Computed values

| Compound | System | Method | Remark | Result |
|---|---|---|---|---|
| amorphous InGaZnO4 of low density (4.75 g/cm³) | O atom (neighbours Ga at 1.85 Å (which has 4 O), Zn at 2.00 Å (4 O), In at 2.11 Å (5 O)), defect-free, quenched sample 1, 1 eV broadening, energy scale calibrated to ZnO's measured peak | r²SCAN with a full core hole | such values missed their lab check; a learned potential made the glass | onset of the O K-edge absorption (where the cross-section reaches 0.25 Mb) 531.47 eV; centroid of the O K-edge absorption (over 528 to 548 eV) 538.41 eV; peak energy of the O K-edge absorption (1st of 3 peaks) 533.8 eV; peak energy of the O K-edge absorption (2nd of 3 peaks) 536.8 eV; peak energy of the O K-edge absorption (3rd of 3 peaks) 538.9 eV |
| an isolated pair of neutral Na and Mn atoms | lowest electronic state found, classical scattering by the repulsive part of the potential, by centre-of-mass energy | scalar-relativistic r²SCAN | not checked against measurements | momentum-transfer cross section (at 100 eV) 2.80 Å²; momentum-transfer cross section (at 300 eV) 1.51 Å²; momentum-transfer cross section (at 1000 eV) 0.697 Å²; momentum-transfer cross section (at 3000 eV) 0.319 Å² |
| dipolar dissociation (DD) channel e⁻ + ZnF(OH) → [OH]⁻ + [ZnF]⁺ + e⁻ (gas phase) | - | CCSD(T)//ωB97X-D3(BJ) | not checked against measurements | thermochemical threshold energy at 0 K 11.83 eV |
| CH₃NH₂* → CH₃NH* + H* on the Si-terminated TaSi₂(10-12) surface | - | rev-vdW-DF2 | this method missed its lab check | activation barrier from the adsorbed reactant 0.96 eV; energy of the transition state relative to the gas-phase reactant -0.09 eV |
| clean Si(001)-2×1 | reaction SiH4(g) → SiH3* + H* (dissociative adsorption) at neighbouring atoms of two dimers in one row (bare Si and bare Si), 2.36 nm² cell | rev-vdW-DF2//r²SCAN+rVV10 | r2SCAN+rVV10 missed its lab check on barriers; a state with two lone dangling bonds may have a lower, spin-polarized form | activation barrier (from the adsorbed state) 0.40 eV; transition-state energy (relative to the separated reactants) 0.02 eV; reverse barrier 1.75 eV; overall barrier (largest rise from any state to a later one) 0.40 eV |
| SiF₂CH₃* → SiFCH₃* + F* on the Si-terminated C54-TiSi₂(111) surface | - | harmonic transition-state theory on RPBE//rev-vdW-DF2 | - | log10 of the forward rate constant in s⁻¹ (200 °C) 9.4; log10 of the forward rate constant in s⁻¹ (300 °C) 9.9; log10 of the forward rate constant in s⁻¹ (400 °C) 10.3; log10 of the backward rate constant in s⁻¹ (300 °C, per site at unit coverages) 11.4 |
| amorphous SiO2 with 4.1 OH per nm² | tricarbonyl(trimethylenemethane)ruthenium adsorbed on a full inhibitor layer of acetic acid (bound by AcOH + OH* → C2H3O2* + H2O; 3.4 per nm²), less one molecule per cell,, 1.45 nm² cell, gas at 10 Pa | transition-state theory on r²SCAN+rVV10 | not checked against measurements; one patch of a glass that a learned potential made; the slab has a lower form; with estimated vibrations | log10 of the equilibrium fractional coverage by the intact molecule, ignoring reactions (250 °C) -8.2 |
| gas-phase DEA channel GeH₂(OH)₂ + e⁻ → GeH₂(OH)⁻ + OH | - | ωB97M-V//ωB97X-D3(BJ) | not checked against measurements | thermochemical threshold energy at 0 K 2.69 eV |
| (111)-oriented polar orthorhombic Hf₀.₅Zr₀.₅O₂ (space group Pca2_1) between short-circuited (0001)-oriented ruthenium electrodes | 6 cation planes thick, ordered alloy, at -1% biaxial strain, hcp Ru strained to fit the film, abrupt single-domain model, polarization counted from cubic fluorite | RPBE on r²SCAN+rVV10 geometries | not checked against measurements | out-of-plane electric field in the film (negative if it opposes the polarization) 1.4 MV/cm |
| loss of one O atom from adsorbed HCHO to the surface, forming CH₂* and O*, on Si-terminated MoSi₂(112) in the tetragonal phase | - | RPBE//rev-vdW-DF2 | not checked against measurements | reaction energy (each species adsorbed separately) -0.68 eV |
| gas-phase dissociative electron attachment e⁻ + SeH(NEtMe) → SeH + NEtMe⁻ | - | r²SCAN-D4//ωB97X-D3(BJ) | not checked against measurements | thermochemical threshold energy at 0 K 1.30 eV |
| hydroxylated (-111) face of monoclinic-phase HfO₂ bearing 2.3 terminal and 2.3 bridging OH groups per square nanometer | O atom (in C2H6HfO2; bonded to C and Hf, and to Hf of the surface) of the adsorbed product of the step O-H* + O-Hf(OMe)3* → (O)2Hf(OMe)2* + MeOH (earlier: Hf(OMe)4 monomer binds at O-H and loses OMe as MeOH), adsorption density 0.76 nm⁻² | PBEsol ΔSCF on r²SCAN+rVV10 geometries | its lab check passed, but had no case like this; the product may have lower forms | core-level O 1s binding energy (from the vacuum level of the adsorbate-free surface, calibrated to one measured line) 536.53 eV; core-level O 1s binding-energy shift (relative to the substrate's own line) 1.18 eV |
| Co(EtCp)2 adsorbed on Al/Co-terminated CoAl(110) | - | r²SCAN+rVV10//rev-vdW-DF2 | the same calculation in rev-vdW-DF2 missed its lab check; the slab's lower magnetic state isn't used | adsorption energy (negative if bound) -1.80 eV; formation energy (against Co(s), CH4(g) and H2(g)) 14.50 eV |
| reaction CH₃C(O)OOH + SiH₂(OH)(SnH₃) → CH₃COOH + SiH₂(OH)(OSnH₃) in aqueous solution | 1 M in pure H2O, no dissociation, no explicit solvent waters | DLPNO-CCSD(T)/CBS//B3LYP-D4 plus ωB97M-V/SMD solvation | checked against only a few measurements | Gibbs energy of reaction at 25 °C -471.2 kJ/mol |
| gallium monoarsenide (GaAs) | gallium–arsenic divacancy (VGa–VAs), Q = -1, S = 1/2, point group ~Cs | DD-PBE0 on HSE06 geometries | this charge is never the stable one | net spin on all the As atoms 0.29 electrons; net spin on all the Ga atoms 0.71 electrons |
| first intermediate in the aqueous cleavage of the Y-O bond of Y(OH)2(H2O)-OSi(OH)3 (a cluster model of a silicate of Y) by HF2⁻ | 3 further explicit waters, etchant at 1 mol/L, a path on which the metal first binds the new group; at this point: with the bond whole and a new group other than water on the metal | ωB97M-V/SMD//B3LYP-D4 | - | Y-O Wiberg bond order (bond to the leaving group) 0.47; intrinsic atomic orbital charge on the central Y 1.46 e; intrinsic atomic orbital charge on the leaving O -1.02 e; Y-F Wiberg bond order (new bond) 0.58 |